DFT results

r2SCAN meta-GGA predicts that La3SnN2 (I4/mmm, tetragonal) (on the lattice of La3SnO2) has a mean nearest-neighbor separation of 2.593 angstrom and an average distance from the N site to its 5 nearest neighbors of 2.479 angstrom.

r2SCAN meta-GGA predicts that TiV3Co8 (P-4m2, tetragonal) (on the lattice of TiV3Cr8) has a mean nearest-neighbor separation of 2.477 angstrom and an average distance from the Co site to its 6 nearest neighbors of 2.365 angstrom.

DFT (PBEsol) predicts that Co2PtIr2Al3 (Pmm2, orthorhombic) (on the lattice of Co2PtNi2Al3) has a mean nearest-neighbor separation of 2.406 angstrom and an average distance from the Ir site to its 12 nearest neighbors of 2.605 angstrom.

r2SCAN meta-GGA predicts that Ir4SiGe (Pmn21, orthorhombic) (+3.6% shear strain between [100] and [001]) has a mean nearest-neighbor separation of 2.447 angstrom, a shortest Si–neighbor distance in the first coordination shell of 2.402 angstrom and a first-shell Si bond distance (max.) of 2.548 angstrom.

r2SCAN meta-GGA predicts that ScCdGa (P-6m2, hexagonal) (on the lattice of ScAgGa) has a mean nearest-neighbor separation of 2.736 angstrom and an average distance from the Cd site to its 3 nearest neighbors of 2.586 angstrom.

r2SCAN+D3(BJ) gives In7GaSe4S4 (P3m1, trigonal) (+3% biaxial strain in the (0001) plane, other dimensions held) a mean nearest-neighbor separation of 2.593 angstrom, a shortest Ga–neighbor distance in the first coordination shell of 2.479 angstrom and a first-shell Ga bond distance (max.) of 2.632 angstrom.

r2SCAN meta-GGA predicts that RbCr5S8 (C2/m, monoclinic) (+1.5% biaxial strain in the (001) plane, other dimensions held) has a mean nearest-neighbor separation of 2.460 angstrom, a shortest S–neighbor distance in the first coordination shell of 2.367 angstrom and a first-shell S bond distance (max.) of 2.556 angstrom.

r2SCAN meta-GGA gives HfZrTiRuN4 (P2/m) (+4.5% biaxial strain in the (001) plane, other dimensions held) a mean nearest-neighbor separation of 2.258 angstrom, a shortest Ru–neighbor distance in the first coordination shell of 2.279 angstrom and a first-shell Ru bond distance (max.) of 2.296 angstrom.

r2SCAN meta-GGA predicts that Hg4ZnSeTe4 (R3m, rhombohedral) (on the lattice of Cd4ZnSeTe4) has a mean nearest-neighbor separation of 2.727 angstrom and an average distance from the Hg site to its 4 nearest neighbors of 2.786 angstrom.

r2SCAN meta-GGA predicts that Ru2NiSnSi2 (P4/mmm, tetragonal) (on the lattice of Ru2NiGeSi2) has a mean nearest-neighbor separation of 2.480 angstrom and an average distance from the Sn site to its 8 nearest neighbors of 2.716 angstrom.

HSE06 hybrid DFT gives HgZn4S2Te3 (Cm, monoclinic) (-2.25% biaxial strain in the (001) plane, other dimensions held) a mean nearest-neighbor separation of 2.427 angstrom, a shortest Te–neighbor distance in the first coordination shell of 2.592 angstrom and a first-shell Te bond distance (max.) of 2.782 angstrom.

r2SCAN+D3(BJ) gives TiSTe (P3m1, trigonal) (+3.6% biaxial strain in the (0001) plane, other dimensions held) a mean nearest-neighbor separation of 2.560 angstrom, a shortest Te–neighbor distance in the first coordination shell of 2.816 angstrom and a first-shell Te bond distance (max.) of 2.817 angstrom.

r2SCAN meta-GGA predicts that V3Cr3Ge2 (Pmm2, orthorhombic) (+1.5% shear strain between [010] and [001]) has a mean nearest-neighbor separation of 2.372 angstrom, a shortest V–neighbor distance in the first coordination shell of 2.306 angstrom and a first-shell V bond distance (max.) of 2.859 angstrom.

r2SCAN meta-GGA predicts that MnCo2Cu4Pt (Fmm2, orthorhombic) (on the lattice of MnCo2Ni4Pt) has a mean nearest-neighbor separation of 2.503 angstrom and an average distance from the Cu site to its 12 nearest neighbors of 2.546 angstrom.

r2SCAN meta-GGA gives Ti2ScN (R-3m, rhombohedral) (on the lattice of Ti2GaN) a mean nearest-neighbor separation of 2.241 angstrom and an average distance from the Sc site to its 12 nearest neighbors of 2.911 angstrom.

DFT (PBEsol) gives Fe5CoNi (R3m, rhombohedral) (+4.5% biaxial strain in the (10-10) plane, other dimensions held) (remark: doubtful) a mean nearest-neighbor separation of 2.452 angstrom, a shortest Co–neighbor distance in the first coordination shell of 2.452 angstrom and a first-shell Co bond distance (max.) of 2.554 angstrom.

r2SCAN meta-GGA gives Nb4W5Mo (P4/mmm, tetragonal) (-2.4% uniaxial strain along [100], other dimensions held) a mean nearest-neighbor separation of 2.754 angstrom, a shortest W–neighbor distance in the first coordination shell of 2.730 angstrom and a first-shell W bond distance (max.) of 3.248 angstrom.

DFT (PBEsol) predicts that a sheet of As4S3Te3 (+1.5% biaxial strain in its plane) has a mean nearest-neighbor separation of 2.536 angstrom, a geometric thickness (center to center of the outermost atoms) of 6.648 angstrom, a shortest As–neighbor distance in the first coordination shell of 2.331 angstrom and a first-shell As bond distance (max.) of 3.261 angstrom.

r2SCAN meta-GGA predicts that BaCaZrTiO6 (P4mm, tetragonal) (on the lattice of BaPbZrTiO6) has a mean nearest-neighbor separation of 2.102 angstrom and an average distance from the Ca site to its 8 nearest neighbors of 2.686 angstrom.

DFT (PBEsol) gives Rh4NiCu5 (P3m1, trigonal) (on the lattice of Co4NiCu5) a mean nearest-neighbor separation of 2.437 angstrom and an average distance from the Rh site to its 12 nearest neighbors of 2.511 angstrom.

r2SCAN meta-GGA predicts that Ca2TaO4 (I4/mmm, tetragonal) (on the lattice of Sr2TaO4) has a mean nearest-neighbor separation of 2.129 angstrom and an average distance from the Ca site to its 9 nearest neighbors of 2.756 angstrom.

HSE06 hybrid DFT predicts that Bi2Ge2O7 (Fd-3m, cubic) (+2.4% uniaxial strain along [001], other dimensions held) has a mean nearest-neighbor separation of 2.017 angstrom, a shortest O–neighbor distance in the first coordination shell of 1.933 angstrom and a first-shell O bond distance (max.) of 2.213 angstrom.

r2SCAN meta-GGA gives CsY5S8 (C2/m, monoclinic) (on the lattice of CsIn5S8) a mean nearest-neighbor separation of 2.692 angstrom and an avg. 1NN shell distance (Y site) of 2.673 angstrom.

r2SCAN+D3(BJ) gives beta-InSe (P63/mmc) (+2% uniaxial strain along [0001], other dimensions held) a mean nearest-neighbor separation of 2.646 angstrom, a shortest Se–neighbor distance in the first coordination shell of 2.646 angstrom and a first-shell Se bond distance (max.) of 2.646 angstrom.

r2SCAN meta-GGA predicts that Ta6CrMo5 (Immm) (+3% biaxial strain in the (010) plane, other dimensions held) has a mean nearest-neighbor separation of 2.806 angstrom, a shortest Cr–neighbor distance in the first coordination shell of 2.801 angstrom and a first-shell Cr bond distance (max.) of 2.811 angstrom.

r2SCAN+D3(BJ) predicts that Sn4SeS3Te4 (Cm, monoclinic) (+1.2% shear strain between [010] and [100]) has a mean nearest-neighbor separation of 2.720 angstrom, a shortest S–neighbor distance in the first coordination shell of 2.612 angstrom and a first-shell S bond distance (max.) of 2.661 angstrom.

DFT (PBEsol) predicts that PtZn (Pmmn, orthorhombic) (on the lattice of PtAg) has a mean nearest-neighbor separation of 2.636 angstrom and an average distance from the Zn site to its 12 nearest neighbors of 2.819 angstrom.

DFT (PBEsol) gives Ga6PSb5 (Pmmm, orthorhombic) (on the lattice of In6PSb5) a mean nearest-neighbor separation of 2.939 angstrom and an avg. 1NN shell distance (Ga site) of 3.197 angstrom.

DFT (PBEsol) predicts that CrTiNbN3 (P3m1, trigonal) (+2.25% biaxial strain in the (10-10) plane, other dimensions held) has a mean nearest-neighbor separation of 2.099 angstrom, a shortest N–neighbor distance in the first coordination shell of 2.063 angstrom and a first-shell N bond distance (max.) of 2.225 angstrom.

r2SCAN meta-GGA predicts that FeSbP (Pmn21) (on the lattice of RuSbP) has a mean nearest-neighbor separation of 2.421 angstrom and an average distance from the Fe site to its 6 nearest neighbors of 2.503 angstrom.

r2SCAN+D3(BJ) gives ZrTeSe2 (Pm) (on the lattice of ZrTeS2) a mean nearest-neighbor separation of 2.652 angstrom and an avg. 1NN shell distance (Se site) of 2.715 angstrom.

r2SCAN meta-GGA gives Sr8SnPbO12 (R-3, rhombohedral) (+2% uniaxial strain along [11-20], other dimensions held) a mean nearest-neighbor separation of 2.298 angstrom, a shortest Sr–neighbor distance in the first coordination shell of 2.483 angstrom and a first-shell Sr bond distance (max.) of 3.013 angstrom.